Calculated properties

With HSE, we obtain for MgAs2P2 [No. 14] a highest zone-centre vibration of the computed cell of 441.5 cm⁻¹ and an energy of mixing from MgP4 and MgAs4 in the P21/c structure of 34.67 meV/atom.